Al1 F6 Rb1 Sn1 in P1, No. 1 by GGA-PBEsol (remark: doubtful) → hole effective mass (harmonic mean over directions) 2.117 m0